Computed values

formula  symmetry  system  method  remark  result
N,N'-diisopropyl-N'',N''-dimethylguanidine adsorbed on hydroxylated α-Al2O3(0001), with 15.3 bridging OH per nm²  -  coverage 0.73 per nm², intact  r²SCAN+rVV10  not checked against measurements  electronic adsorption energy ΔE_ads, exothermic negative -1.00 eV
hydroxylated monoclinic ZrO2(-111) surface (4.5 bridging OH/nm²)  -  surface O atom (bonded to H and Zr, and to Si of the adsorbate; donating an H bond to I; 0.7 Å above the adsorbate-free surface's top heavy atom) beside reacted SiH2I2 (split into SiH2 (on O and Zr), I (on Zr) and I (with no bond to the surface)), 0.75 nm⁻² coverage  r²SCAN ΔSCF on r²SCAN+rVV10 geometries  its lab check passed, but had no case like this; other products may be lower  O 1s core ionization energy (relative to the vacuum level of the surface with no adsorbate, calibrated using one experimental peak) 537.00 eV; O 1s relative binding energy (substrate line set to zero) 2.34 eV; initial-state contribution to the substrate-referenced oxygen 1s binding-energy shift 1.20 eV; final-state (screening) contribution to the O 1s binding energy shift from the substrate line 1.14 eV
Si(110) with a full monolayer of H, one bound to each top Si atom  -  surface Si atom (bonded to 3 Si, and to C of the adsorbate; 0.1 Å above the adsorbate-free surface's top heavy atom) beside reacted C2H4 (turned into C2H5 (with H from the slab, on Si)), 0.80 nm⁻² coverage  r²SCAN ΔSCF on r²SCAN+rVV10 geometries  other products may be lower  Si 2p3/2 core ionization energy (relative to the vacuum level of the surface with no adsorbate, calibrated using one experimental peak) 104.03 eV; Si 2p3/2 relative binding energy (substrate line set to zero) 0.14 eV; initial-state contribution to the substrate-referenced silicon 2p3/2 binding-energy shift -0.15 eV; final-state (screening) contribution to the Si 2p3/2 binding energy shift from the substrate line 0.29 eV
reactant complex of the gas-phase ligand exchange RhCp(CO)2 + AlCl3 → RhCl(CO)2 + AlCpCl2  -  S = 0  ωB97X-D3(BJ)  -  molar entropy at 298 K and 1 bar referenced to the isolated reactants -189.6 J/(mol K); Rh–Al distance for the extra bond between the two reactants 2.52 Å; Rh-Al MBO (additional reactant–reactant bond) 0.40; Hirshfeld charge of the first reactant fragment 0.48 e
amorphous In-Ga-Zn-O (In:Ga:Zn = 2:1:1)  -  O atom (bonded to 3 In and 1 Zn; 2.63 Å from the defect) at an O vacancy (charge +2; the missing O was bonded to 3 In; nearest metals In at 2.2 Å, In at 2.5 Å, Ga at 2.7 Å, Zn at 2.7 Å and Zn at 2.8 Å)  LAK on r²SCAN geometries  such values missed their lab check; a learned potential made the glass; includes a lasting rearrangement of the glass  nuclear quadrupole coupling constant C_Q of ¹⁷O -2.87 MHz
bare Mo(110) slab  -  Cl atom (in Cl3Ta; bonded to Ta) of reacted TaCl5 (split into Cl3Ta (on Mo) and 2 × Cl (on Mo)), 0.89 nm⁻² coverage  RPBE ΔSCF on r²SCAN+rVV10 geometries  its lab check passed, but had no case like this; other products may be lower; a charge-transfer final state, so the main line may lie higher  binding energy of the Cl 2p3/2 photoemission line (zero at the Fermi level, calibrated using one measured line) 198.68 eV
SiO2(101) (α-cristobalite, 4.9 single silanols/nm²)  -  band of the Si-O stretch of OH bonded to Si (mixed with the motion of the slab's own bonds; 2 modes per cell) at the reacting site after the step O-MoCl4* + H2O → O-MoCl3(OH)* + HCl (earlier: MoCl5 binds at O-H and loses Cl as HCl), 1.6 nm² per periodic cell  DFT-PBEsol  such values missed their lab check in r2SCAN+rVV10; the product may have lower forms  harmonic band position averaged over modes with intensities as weights 905 cm^-1
Lu3Pd2Ga9  Immm  r2SCAN structure, axes a < b < c  DFT-PBEsol  -  ballistic conductance per unit area across the (111) plane 0.234 ×10¹⁵ S/m²
gaseous Mo(NCMe)2  -  name: bis(acetonitrile)molybdenum  ωB97M-V//ωB97X-D3(BJ)  -  spin multiplicity of the lowest electronic state 5
interstitial Tl in amorphous InGaZnO4  -  in charge state +3, EF = (E_VBM + E_CBM)/2, averaged over the most favourable site per cell  PBEsol on r²SCAN geometries  not checked against measurements; a learned potential made the glass  E_sol (ref. bulk Tl) -0.83 eV; solution energy relative to an isolated Tl atom -3.21 eV
the gas-phase ion-pair formation e⁻ + GeHMeCl → GeMeCl⁺ + H⁻ + e⁻  -  -  r²SCAN-D4//ωB97X-D3(BJ)  not checked against measurements  thermodynamic energy threshold E_thr at 0 K 9.92 eV
an isolated pair of neutral Ca and Se atoms  -  lowest electronic state found, relative to the separate atoms  scalar-relativistic ωB97M-V  not checked against measurements  interaction energy at a separation of 2 Å -0.837 eV; interaction energy at a separation of 2.2 Å -2.467 eV
heavily doped InGaZnO4 (R3m) in which 1.4×10²¹ silicon atoms per cm³ replace 11.1% of the indium atoms  -  crystal with separate Ga and Zn layers, neutral dopants in a periodic supercell, undoped r2SCAN lattice parameters, without SOC  LAK on r²SCAN geometries  the same calculation in HSE06 missed its lab check  rigid-band blue shift of the absorption edge of the undoped host at the same electron density 1.323 eV; electron effective mass from the plasma frequency (undoped host, rigid bands, same n) 0.466 m_0; unscreened plasma frequency ħω_p (rigid-band model of the undoped host, same electron density) 2.01 eV
amorphous In-Ga-Zn oxide (In:Ga:Zn = 5:1:6)  -  interstitial H (charge 0; as H on metal; nearest metals Zn at 1.8 Å, Zn at 1.8 Å, In at 2.1 Å, Zn at 2.9 Å and In at 3.5 Å)  LAK on r²SCAN geometries  not checked against measurements; a learned potential made the glass; the structure isn't a minimum in HSE06; this form is never the stable one in HSE06  standard deviation σ of the entire In, Ga and H hyperfine pattern in ESR 16.3 mT; second-moment width √M2 of the full In, Ga and H ESR hyperfine envelope omitting the nucleus with the largest share of M2 12.4 mT; spin participation number divided by the number of atoms in the cell (N ≈ 160) 0.065
gas-phase reaction [Sc(SMe)3]2 → 2 Sc(SMe)3  -  -  r²SCAN-D4//PBE0-D3(BJ)  not checked against measurements  298 K dissociation enthalpy 262.9 kJ/mol
Pca2₁ HfO2 with 6.25% Ce on the cation sites  -  (001) thin film under +3% biaxial strain, one quasirandom Hf30Ce2O64 supercell  DFT-PBEsol  not checked against measurements  one third of the trace of the static dielectric tensor at fixed strain 28.3; low-frequency dielectric constant along the growth direction at constant strain 28.0; average high-frequency dielectric constant ε∞ 5.31; clamped static relative permittivity along a (long axis) 22.9; static dielectric constant along b at fixed strain 33.9; static dielectric constant along the polar c axis at fixed strain 28.0
aqueous cleavage of the Si-Si bond of SiF-Si under the dimer of a nine-atom cage cut from Si(100) and capped with H (a cluster model of silicon) by water  -  neat H₂O, direct path not via an adduct, 3 added explicit H₂O  ωB97M-V/C-PCM//B3LYP-D4  this method missed its lab check; a structure keeps a stray imaginary mode; the vibrations don't confirm a saddle  Gibbs energy of the first transition state relative to the separated reactants (Si-O forms, Si-Si breaks and 2 H transfers, 25 °C) 109.5 kJ/mol
AlN(10-10), starting from the clean surface, with 3.2 N per nm² each exchanged for 3 Cl  -  reaction N(surface) + 3 HCl(g) → 3 Cl(surface) + NH3(g), 0.93 nm² slab cell  rev-vdW-DF2//r²SCAN+rVV10  not checked against measurements  ΔEr averaged over coverage from 0 to this value -3.98 eV; mean energy change of the reaction on going from 2.2 nm⁻² to this coverage -2.51 eV
Ca7Ni4Sn13 intermetallic  #83  relaxed using the r2SCAN functional  PBEsol + Boltzmann transport with a constant relaxation time  the same calculation in r2SCAN missed its lab check on Hall coefficients for a constant mean free path; so anisotropic that a polycrystal's value can lie far from the mean  ordinary Hall coefficient for B ∥ a and ωcτ ≪ 1 at 295 K (RH < 0 for electrons) 4.17 ×10⁻¹⁰ m³/C; low-field ordinary Hall coeff. (295 K, B ∥ c, n-type negative) 16.1 ×10⁻¹⁰ m³/C; ordinary Hall effect (OHE) coefficient averaged over orientations at 295 K (weak field, negative for electrons) 8.13 ×10⁻¹⁰ m³/C
perovskite SrTiO3 with 7 Sn for Ti in 8 formula units  -  one quasi-random cell, stress-free, space group P-1, pseudocubic axes a ≤ b ≤ c  DFT-PBEsol  the same calculation in r2SCAN+rVV10 missed its lab check; omits the quantum motion that keeps real SrTiO3 non-polar  soft-mode frequency along the a axis 143 cm^-1; frequency of the b-polarised soft phonon 147 cm^-1; c-axis soft-mode frequency 238 cm^-1; soft-mode fraction of the ionic dielectric tensor component ε_ion,aa 0.15; ratio of the soft-mode dielectric strength to the ionic permittivity along b 0.09; relative contribution of the soft mode to the lattice dielectric constant along c 0.12
amorphous In-Ga-Zn oxide (In:Ga:Zn = 3:1:1)  -  O atom (bonded to 2 In and 1 Zn; 3.57 Å from the defect) at an O vacancy (charge 0; the missing O was bonded to 2 In and 1 Zn; nearest metals In at 1.3 Å, In at 2.2 Å, Zn at 2.8 Å, Ga at 3.2 Å and In at 3.5 Å)  HSE06 on r²SCAN geometries  such values missed their lab check; a learned potential made the glass; includes a lasting rearrangement of the glass  nuclear quadrupole coupling constant C_Q of ¹⁷O 4.41 MHz
gaseous SnH2I2  -  name: dihydridodiiodotin  PBE0-D3(BJ)//ωB97X-D3(BJ)  not checked against measurements  vertical ionisation energy (VIE) 9.22 eV; AIE 8.97 eV; EA_ad 1.83 eV
Rh  #225  vacancy-mediated Co diffusion, substituting for Rh, as a complex with a vacant Rh site  PBEsol on r²SCAN geometries  not checked against measurements  barrier to long-range 3D migration 1.78 eV; energy of the highest solute–vacancy exchange transition state above the lowest-energy solute–vacancy pair 1.42 eV; vacancy–solute binding energy, positive for attraction 0.03 eV
4H-SiC  P63mc  B on C's site next to O on C's site, 4H polytype, charge -1, C1 symmetry, atom: the defect's B, with 4 Si as neighbours  DFT (r2SCAN)  -  on-site force constant along the stiffest axis (all other atoms fixed) 25.3 eV/Å²; intermediate principal value of the onsite force-constant tensor Φii (all other atoms clamped) 24.1 eV/Å²; lowest eigenvalue of the single-atom Hessian (all other atoms frozen) 20.2 eV/Å²